formula & symmetry & system & theory & remark & result \\
\hline
bare Ru(0001) & - & reaction [C4H10O3P]* + MoCl5 → Cl* + [C4H10O3P]MoCl4* at a full inhibitor layer of butylphosphonic acid (bound by BuPO3H2 → PC4H10O3* + ½ H2; 5.7 per nm²), less one molecule per cell,, 1.57 nm² cell, gas at 10 Pa & transition-state theory on optB88-vdW//r2SCAN+rVV10 & not checked against measurements; each molecule is taken to wait as the bound ion; from a constrained structure, not a true saddle; includes a rearrangement of the surface; other bonds change too; the reference layer relaxed to a lower form; the top may be a constrained point on the way into the layer; with estimated vibrations & log kb (base 10, backward reaction, s⁻¹) at 400 °C -3.8 \\
an O vacancy with added 2 H near the interface of amorphous HfO2 on amorphous In3GaZn2O8 & - & 2.9 Å into the amorphous In3GaZn2O8 from interface 1 & HISS & one site in one model; the glass itself may hold the carrier; the passivant doesn't stay bonded at the defect; includes a wider rearrangement of the stack; the same calculation in HSE06 missed its lab check & Et − Ev (+4/+2), a-In3GaZn2O8 2.41 eV \\
α-Al2O3 & R-3c & interstitial H, q = +1, defect density 1×10²⁰ cm⁻³, without phonon-carrier scattering, orientational average & r2SCAN + T-matrix and Boltzmann transport & this method missed its lab check on dopants that give free carriers; the defect's scattering is probably a little low & lattice thermal conductivity κL at 300 K with the defect modeled as a massless force-constant perturbation 36.5 W/m-K \\
fault with slip vector ½ × 1/6[11-2] on (111) in a random fcc Au0.75Pt0.25 alloy & - & segregation not included & RPBE on r2SCAN geometries & not checked against measurements & γ_GSF 108 mJ/m² \\
reaction C3F3(g) + e⁻ → CF2C(g) + CF⁻(g) & - & parent molecule: trifluoropropargyl radical & PBE0-D3(BJ)//ωB97X-D3(BJ) & not checked against measurements & thermochemical onset at 0 K 5.18 eV \\
free-standing HfO2 slab (parent phase: polar orthorhombic Pca21, orientation: (100), cation layers: 6) & - & bulk P along [001], H2O surface density of 4 per 25 Å² on each of the two faces & LDA on r2SCAN+rVV10 geometries & the same calculation in r2SCAN+rVV10 missed its lab check & γ_surf (mean of both faces, relative to the crystal and free H2O at 0 K) -1.8 J/m^2; binding energy per adsorbed H2O relative to the pristine film (negative for favorable binding) -1.465 eV \\
NH2 adsorbed on bare Mo(110) & - & coverage 0.89 per nm², intact & RPA@PBEsol//r2SCAN+rVV10 & not checked against measurements & E_slab+ads − E_slab − E_ads,free -3.56 eV \\
the bcc W(110) / CsCl-type RuAl(110) junction & - & listed from the bottom up, matched at 11:6 surface cells, strained by up to 0.9%, each crystal's close-packed rows turned from the last one's by 9° & GGA-PBEsol & the same calculation in r2SCAN missed its lab check; an idealized interface & Wad of the W/RuAl interface with W below 5.01 J/m^2 \\
2×1-reconstructed (100) face of silicon with each row consisting of identically oriented NH2–Si–Si–H dimers & - & band of the N-H stretch of weakly hydrogen-bonded NH bonded to two Si (one mode per cell) at the reacting site after the step N-H* + SiMe3(NMe2) → N-SiMe3* + HNMe2, 1.2 nm² surface cell & r2SCAN+rVV10 & not checked against measurements; this method's intensities are noisy on Si and Ge, and weak ones by twofold or more; the product may have lower forms & absolute IR intensity A per cell (E-field perpendicular to the surface) 0.0 km/mol \\
low-density amorphous InGaZnO4 (5.53 g/cm³) & - & In atom (bonded to 5 O; to 6 O without the defect; 2.45 Å from the defect) at an O vacancy holding one H (charge +1; as H on metal; the missing O was bonded to 3 In and 1 Ga; nearest metals Ga at 1.9 Å, In at 2.5 Å, In at 2.5 Å, In at 2.6 Å and Ga at 3.3 Å) & LAK on r2SCAN geometries & such values missed their lab check, which had only other elements; a learned potential made the glass & C_Q(¹¹⁵In) 416 MHz \\
the gas-phase dissociative ionization e⁻ + Pd(OAc)2 → Pd(OAc) + OAc⁺ (rearranged) + 2 e⁻ & - & - & r2SCAN-D4//ωB97X-D3(BJ) & not checked against measurements & thermochemical onset at 0 K 11.56 eV \\
F-terminated β-Ga2O3(010) (11.6 F/nm²) & - & reaction Ga* + 3 F* + HCl(g) → Ga vacancy + GaF2Cl(g) + HF(g) at a top Ga atom (originally bonded to 3 F and 2 O), 1.37 nm² supercell & HSE06-D3(BJ)//r2SCAN+rVV10 & r2SCAN+rVV10 missed its lab check on which materials etch; the surface is metastable, as it has a lower form & overall reaction energy, normalized per atom removed 3.88 eV \\
polar dissociation of an isolated TaFCl3 molecule to TaFCl2⁺ and Cl⁻ by electron impact & - & - & CCSD(T)//ωB97X-D3(BJ) & not checked against measurements & thermochemical onset at 0 K 8.44 eV \\
amorphous In-Ga-Zn oxide (In:Ga:Zn = 4:1:1) & - & In atom (bonded to 4 O and 1 H; to 5 O without the defect; 2.03 Å from the defect) at an O vacancy holding one H (charge +1; as H on metal; the missing O was bonded to 4 In; nearest metals In at 2.0 Å, In at 2.1 Å, In at 2.2 Å, In at 2.8 Å and In at 3.7 Å) & r²SCAN & not checked against measurements; a learned potential made the glass; without the cell's charged background, about 0.2 eV higher per unit of positive charge; with the core hole its sign may differ & In 1s binding energy shift without final-state effects, relative to the In average in the defect-free film 0.43 eV; initial-state chemical shift of the In 1s XPS binding energy from the same atom's defect-free value 0.47 eV \\
amorphous WO3 with 4.1 × 10¹⁴ OH/cm² (model of W native oxide) & - & reaction O-H* + HfCl4 → O-HfCl3* + HCl at a full inhibitor layer of (dimethylamino)trimethylsilane (bound by SiMe3(NMe2) + H* → SiC3H9* + C2H7N; 2.7 per nm²), 1.46 nm² surface unit cell, gas-phase pressure of 10 Pa & transition-state theory on rev-vdW-DF2//r2SCAN+rVV10 & not checked against measurements; from a constrained structure, not a true saddle; one patch of a glass that a learned potential made; the true top may be higher; with estimated vibrations & log₁₀ of the net reaction rate per surface site (s⁻¹) at 150 °C, side reactions ignored -19.1; log₁₀ of the net reaction rate per surface site (s⁻¹) at 250 °C, side reactions ignored -15.6; log₁₀ of the net reaction rate per surface site (s⁻¹) at 350 °C, side reactions ignored -13.2 \\
OH-terminated α-cristobalite SiO2(101) with 4.9 single Si-OH groups per nm² & - & band of the antisymmetric C-H stretch of CH2 bonded to two C (mixed with the antisymmetric C-H stretch of CH3 bonded to C; one mode per cell) at the reacting site after the step O-H* + Si(nPr)(OMe)3 → O-Si(nPr)(OMe)2* + MeOH, 1.6 nm² surface cell & r2SCAN+rVV10 & such values missed their lab check in r2SCAN+rVV10; the product may have lower forms & ω_harm 3053 1/cm; 0→1 transition wavenumber (Morse oscillator estimate) 2925 1/cm; harmonic frequency with H replaced by D 2261 1/cm \\
pseudomorphic Ni on Cu(110) & - & 3 monolayers & r2SCAN+rVV10 & - & work function Φ 4.36 eV; shortest interfacial bond length to substrate Cu 2.50 Å; Bader charge q per atom, first atomic layer -0.02 e; unsigned Hirshfeld spin moment per atom in the outermost layer 0.90 μ_B; d-band center of the top layer relative to the Fermi level -1.68 eV \\
gaseous AsN & - & name: arsenic mononitride & CCSD(T)//ωB97X-D3(BJ) & - & AIE 11.45 eV \\
Si nitride Si-N scission by HF (Si(OH)3-NHSiF3 cluster, aqueous phase) & - & explicit solvation by 3 further H2O, 1 mol dm⁻³ etchant, by an associative mechanism & PBE0-D3(BJ)/SMD//B3LYP-D4 & this method missed its lab check; in ωB97M-V/SMD it lies below a neighboring minimum, so is no barrier from that side & ΔG‡ for Si-N bond cleavage via TS3 measured from the separated reactants at 25 °C 15.1 kJ/mol \\
neutral Al atom interacting with a neutral Cr atom in vacuum & - & lowest electronic state found, unrestricted calculation & scalar-relativistic LDA & unlike r2SCAN's & number of excess majority-spin electrons at a distance of 0.9 Å 1 \\
gas-phase dissociative ionization e⁻ + SiH2(NHtBu) → SiH2 + NHtBu⁺ (rearranged) + 2 e⁻ & - & - & r2SCAN-D4//ωB97X-D3(BJ) & not checked against measurements & thermochemical onset at 0 K 8.41 eV \\
zinc-blende GaAs & F-43m & F on As's site, charge +2, F relaxed off the site, no free-carrier scattering & HSE06 (partly with r2SCAN force constants) + T-matrix and Boltzmann transport & the same calculation in r2SCAN missed its lab check on dopants that give free carriers; the defect's scattering is probably a little low & defect concentration giving ΔκL/κL,0 = −10% at 300 K 4.4e+18 per cm³; defect concentration giving ΔκL/κL,0 = −50% at 300 K 6e+19 per cm³ \\
AlSb & F-43m & interstitial O, charge -2, no free-carrier scattering, 1e20 defects/cm³ & PBEsol (partly with r2SCAN force constants) + T-matrix and Boltzmann transport & the same calculation in r2SCAN missed its lab check on dopants that give free carriers; the defect's scattering is probably a little low & κL (300 K, boundary MFP 20 nm) 2.97 W/m-K; κL (300 K, boundary MFP 100 nm) 5.20 W/m-K; κL (300 K, boundary MFP 1000 nm) 9.48 W/m-K \\
a free-standing (011) film of 8 cation layers cut from monoclinic (P21/c) Hf0.5Zr0.5O2 & - & Hf and Zr in alternate planes, with 1 × (O replaced by NH) on each face per 38 Å² cell & r2SCAN+rVV10 & the same calculation in HSE06 missed its lab check; sensitive to the arrangement of H; the k-mesh can miss a band edge & ionisation energy from the bulk band edge (face with the higher vacuum level) 6.38 eV; bulk-based ionization potential (IP) of the surface with lower E_vac 6.33 eV \\
amorphous oxide with a metal composition of In:Ga:Zn = 1:3:2 & - & Zn atom (bonded to 4 O at 1.92 to 2.06 Å), melt-quench model no. 4, without defects & HSE06 on r2SCAN geometries & such values missed their lab check; a learned potential made the glass & ⁶⁷Zn quadrupole coupling constant (C_Q) 11.3 MHz \\
ZrO2 in the tetragonal P42/nmc structure with Ba replacing 3.12% of the cations, charge-balanced by vacancies on 1.56% of the O sites & - & Zr31BaO63 SQS supercell, one configuration, matched to the polar phase's (111) plane at -3% biaxial strain, own lowest-energy orientation & r2SCAN+rVV10 & not checked against measurements; the tetragonal cell is distorted, and is tetragonal only on average & mean high-frequency relative permittivity 4.92 \\
Cl atom transfer from adsorbed SiCl3N(CH3)2 to the Si-terminated Mo3Si(110) surface, leaving SiCl2N(CH3)2* & - & - & r2SCAN+rVV10//rev-vdW-DF2 & the same calculation in rev-vdW-DF2 missed its lab check; an adsorbed state has a lower form, perhaps behind a barrier & activation barrier relative to the adsorbed reactant 0.47 eV \\
interstitially incorporated Sn in amorphous SiO2 & - & charge +1, Fermi level at the gap centre, ⟨lowest-energy site⟩ averaged over the simulation cells & r2SCAN+rVV10 on r2SCAN geometries & not checked against measurements; a learned potential made the glass & formation energy with μ_Sn = E(bulk Sn) 1.93 eV; dissolution energy with respect to a free Sn atom -1.45 eV \\
the gas-phase dissociation NbH5⁻ → NbH4⁻ + H & - & - & ωB97M-V//ωB97X-D3(BJ) & not checked against measurements & fragmentation energy at 0 K 2.32 eV \\
halite-type Ga0.75Sc0.25N with lutetium replacing 2.08% of the host cations & - & fully relaxed, single Ga35Sc12LuN48 SQS & r²SCAN & the same calculation in r2SCAN+rVV10 missed its lab check & energy relative to the wurtzite-type (B4) structure 507.1 meV per formula unit \\
silylation channel of the gas-phase MoO2F2 + SiH2Cl2 reaction leading to MoO2(SiHCl2)F + HF & - & - & PW6B95-D3(BJ)//ωB97X-D3(BJ) & not checked against measurements & H(TS) − H(separated reactants) at 298 K on the singlet (S = 0) surface 170.7 kJ/mol \\
surface step Si2H6* + Cl* → SiH3SiH2* + HCl* on δ-Ni2Si(100) terminated by Ni, with Miller indices referred to axes b < a < c & - & - & rev-vdW-DF2 & this method missed its lab check & ΔE‡ from the separately adsorbed reactants 1.28 eV \\